First-principles data

With r2SCAN meta-GGA, we obtain for Nb₃C₂ [C2/m] a D_calc of 7.649 g/cc, an average distance from each atom to its closest neighbor of 2.164 Å, a length of lattice vector a of 5.462 Å, a lattice parameter b of 9.420 Å, a c of 5.436 Å and a cell angle beta (conventional cell) of 110.0 degrees.
Calculations on AgIn₂Ga₃S₄Se₄ [P2] with HSE06 hybrid DFT yield a D_calc of 4.640 g/cc, an average distance from each atom to its closest neighbor of 2.412 Å, a length of lattice vector a of 5.459 Å, a lattice parameter b of 11.82 Å, a c of 5.497 Å and a cell angle beta (conventional cell) of 90.26 degrees.
Calculations on SrMnRhP₂ [I4̄m2] with GGA-PBEsol yield a D_calc of 5.988 g/cc, an average distance from each atom to its closest neighbor of 2.457 Å, a length of lattice vector a of 3.920 Å, a c of 11.10 Å and an average distance from the Rh site to its 4 nearest neighbors of 2.267 Å.
Calculations on MnRuBi₄ [P2/m] with GGA-PBEsol (remark: not the ground state) yield a D_calc of 11.52 g/cc, an average distance from each atom to its closest neighbor of 2.714 Å, a length of lattice vector a of 6.130 Å, a lattice parameter b of 3.378 Å, a c of 6.905 Å and a cell angle beta (conventional cell) of 90.24 degrees.
With r2SCAN meta-GGA, we obtain for TaZrVN₃ [P6̄] a D_calc of 9.148 g/cc, an average distance from each atom to its closest neighbor of 2.111 Å, a length of lattice vector a of 5.170 Å, a c of 2.863 Å and an average distance from the Zr site to its 3 nearest neighbors of 2.121 Å.
Calculations on NiAg₃In₂ [P3̄m1] with r2SCAN meta-GGA yield a D_calc of 9.740 g/cc, an average distance from each atom to its closest neighbor of 2.788 Å, a length of lattice vector a of 4.560 Å, a c of 5.793 Å and an average distance from the Ag site to its 14 nearest neighbors of 3.019 Å.
Calculations on TiNH [F-43m] with HSE06 hybrid DFT yield a D_calc of 4.191 g/cc, an average distance from each atom to its closest neighbor of 2.008 Å, a length of lattice vector a of 4.636 Å and an average distance from the Ti site to its 8 nearest neighbors of 2.008 Å.
Calculations on GaAl₂SbAs₂ [Imm2] with r2SCAN meta-GGA yield a D_calc of 4.406 g/cc, an average distance from each atom to its closest neighbor of 2.489 Å, a length of lattice vector a of 4.126 Å, a lattice parameter b of 12.39 Å, a c of 5.832 Å and an average distance from the Sb site to its 4 nearest neighbors of 2.637 Å.
Calculations on CdHg3Se3Te [R3m] with GGA-PBEsol yield a D_calc of 7.448 g/cc, an average distance from each atom to its closest neighbor of 2.668 Å, a length of lattice vector a of 8.789 Å, a c of 10.79 Å and an average distance from the Hg site to its 4 nearest neighbors of 2.698 Å.
With r2SCAN meta-GGA, we obtain for SnSi [Amm2] a D_calc of 4.489 g/cc, an average distance from each atom to its closest neighbor of 2.487 Å and a mean separation ⟨d⟩ between silicon and its 4 closest neighbors of 2.545 Å.
With r2SCAN meta-GGA, we obtain for MgHgO₂ [P6₃/mmc] a D_calc of 7.984 g/cc, an average distance from each atom to its closest neighbor of 2.025 Å, a length of lattice vector a of 3.196 Å, a c of 12.08 Å and an average distance from the Mg site to its 6 nearest neighbors of 2.110 Å.
Calculations on ZnTlF6 [P-1] with r2SCAN+D3(BJ) yield a D_calc of 5.869 g/cc, an average distance from each atom to its closest neighbor of 1.959 Å, a length of lattice vector a of 5.136 Å, a lattice parameter b of 5.137 Å, a c of 5.600 Å and an average distance from the Zn site to its 4 nearest neighbors of 1.933 Å.
With r2SCAN meta-GGA, we obtain for Y₂Pt₃Si [R3̄m] a D_calc of 12.17 g/cc, an average distance from each atom to its closest neighbor of 2.743 Å, a length of lattice vector a of 5.496 Å, a c of 12.38 Å and an average distance from the Pt site to its 12 nearest neighbors of 2.906 Å.
With GGA-PBEsol, we obtain for niobium monoarsenide [P4/nmm] a D_calc of 8.289 g/cc, an average distance from each atom to its closest neighbor of 2.620 Å, a length of lattice vector a of 3.408 Å, a c of 5.790 Å and an average distance from the Nb site to its 6 nearest neighbors of 2.712 Å. When NbAs (tetragonal, I41md) is measured, the density is 7.93 g/cm³.
With r2SCAN meta-GGA, we obtain for Nb₂V₃Cr [Cmmm] a D_calc of 7.419 g/cc, an average distance from each atom to its closest neighbor of 2.536 Å, a length of lattice vector a of 4.476 Å, a lattice parameter b of 12.66 Å, a c of 3.087 Å and a mean separation ⟨d⟩ between vanadium and its 8 closest neighbors of 2.665 Å.
Calculations on fluorite-type strontium dichloride (-0.8% [110] uniaxial strain) with HSE06+D3 yield a D_calc of 3.115 g/cc, an average distance from each atom to its closest neighbor of 3.008 Å, a d_min(Cl–first shell) of 3.008 Å, a maximum distance from Cl to its first-shell neighbors of 3.025 Å and a mean transverse normal strain of 0.293 %. In experiments on unstrained SrCl2 (fluorite, Fm-3m), the density is 3.052 g/cm³ (300 K, X-ray density).
Calculations on Mg2CdO3 [Pmmm] with r2SCAN meta-GGA yield a D_calc of 5.350 g/cc, an average distance from each atom to its closest neighbor of 2.163 Å, a length of lattice vector a of 3.098 Å, a lattice parameter b of 4.442 Å, a c of 9.429 Å and an average distance from the Cd site to its 6 nearest neighbors of 2.261 Å.
With r2SCAN meta-GGA, we obtain for HgTlInSnI₄ [Cm] a D_calc of 6.055 g/cc, an average distance from each atom to its closest neighbor of 3.247 Å, a length of lattice vector a of 14.44 Å, a lattice parameter b of 4.693 Å, a c of 10.09 Å and a cell angle beta (conventional cell) of 113.1 degrees.
With r2SCAN meta-GGA, we obtain for Ti₄PtAg [Cmmm] a D_calc of 8.344 g/cc, an average distance from each atom to its closest neighbor of 2.772 Å, a length of lattice vector a of 4.391 Å, a lattice parameter b of 10.21 Å, a c of 4.390 Å and an average distance from the Pt site to its 12 nearest neighbors of 2.884 Å.
Calculations on zinc-blende aluminum monophosphide (+1% [110] uniaxial strain) with r2SCAN meta-GGA yield a D_calc of 2.337 g/cc, an average distance from each atom to its closest neighbor of 2.370 Å, a d_min(P–first shell) of 2.370 Å, a maximum distance from P to its first-shell neighbors of 2.377 Å and a mean transverse normal strain of -0.249 %. In experiments on unstrained AlP (zincblende, F-43m), the density is 2.42 g/cm³ (298 K).
Calculations on GaZn₂SbSO₅ [P1] with r2SCAN meta-GGA yield a D_calc of 5.897 g/cc, an average distance from each atom to its closest neighbor of 1.980 Å, a length of lattice vector a of 5.309 Å, a lattice parameter b of 5.320 Å, a c of 5.610 Å and an average distance from the Ga site to its 5 nearest neighbors of 2.035 Å.
Calculations on CsAlTe₂ [C2] with GGA-PBEsol yield a D_calc of 3.771 g/cc, an average distance from each atom to its closest neighbor of 2.903 Å, a length of lattice vector a of 13.70 Å, a lattice parameter b of 8.049 Å, a c of 6.677 Å and a cell angle beta (conventional cell) of 96.87 degrees.
Calculations on Ag₂RaSiS₄ [I4̄2m] with r2SCAN meta-GGA yield a D_calc of 5.215 g/cc, an average distance from each atom to its closest neighbor of 2.398 Å, a length of lattice vector a of 6.774 Å, a c of 8.299 Å and an average distance from the Ag site to its 4 nearest neighbors of 2.624 Å.
With r2SCAN meta-GGA, we obtain for magnesium metastannate [Cmcm] a D_calc of 5.866 g/cc, an average distance from each atom to its closest neighbor of 2.060 Å, a length of lattice vector a of 2.997 Å, a lattice parameter b of 9.777 Å, a c of 7.382 Å and a mean separation ⟨d⟩ between tin and its 6 closest neighbors of 2.071 Å.
Calculations on Ga₄SiGe₃P₄ [Cm] with r2SCAN meta-GGA yield a D_calc of 4.295 g/cc, an average distance from each atom to its closest neighbor of 2.364 Å, a length of lattice vector a of 19.32 Å, a lattice parameter b of 3.885 Å, a c of 6.728 Å and a cell angle beta (conventional cell) of 96.66 degrees.
With r2SCAN meta-GGA, we obtain for La₂InAl [P4/mmm] a D_calc of 5.932 g/cc, an average distance from each atom to its closest neighbor of 3.345 Å, a length of lattice vector a of 3.872 Å, a c of 7.836 Å and an average distance from the Al site to its 8 nearest neighbors of 3.324 Å.
Calculations on Zr3Si5 [P-62m] with r2SCAN meta-GGA yield a D_calc of 5.148 g/cc, an average distance from each atom to its closest neighbor of 2.544 Å, a length of lattice vector a of 6.380 Å, a c of 3.790 Å and an average distance from the Zr site to its 10 nearest neighbors of 2.855 Å.
Calculations on BaMn₂Pb₂ [Fmmm] with GGA-PBEsol yield a D_calc of 8.185 g/cc, an average distance from each atom to its closest neighbor of 2.936 Å and a mean separation ⟨d⟩ between lead and its 4 closest neighbors of 2.744 Å.
Calculations on In₅P₄Sb [Imm2] with r2SCAN meta-GGA yield a D_calc of 4.963 g/cc, an average distance from each atom to its closest neighbor of 2.582 Å, a length of lattice vector a of 4.266 Å, a lattice parameter b of 21.35 Å, a c of 6.022 Å and an average distance from the In site to its 4 nearest neighbors of 2.615 Å.
With r2SCAN meta-GGA, we obtain for KAgAl2S4 [I-42m] a D_calc of 2.907 g/cc, an average distance from each atom to its closest neighbor of 2.408 Å, a length of lattice vector a of 5.292 Å, a c of 13.43 Å and a mean separation ⟨d⟩ between aluminum and its 4 closest neighbors of 2.281 Å.
Calculations on potassium auride [Cmcm] with r2SCAN meta-GGA yield a D_calc of 6.069 g/cc, an average distance from each atom to its closest neighbor of 3.136 Å, a length of lattice vector a of 4.557 Å, a lattice parameter b of 11.92 Å, a c of 4.757 Å and an average distance from the K site to its 7 nearest neighbors of 3.407 Å.
Calculations on V₆CO₂ [P3̄1m] with r2SCAN meta-GGA yield a D_calc of 6.083 g/cc, an average distance from each atom to its closest neighbor of 1.977 Å, a length of lattice vector a of 4.888 Å, a c of 4.613 Å and an average distance from the V site to its 3 nearest neighbors of 2.000 Å.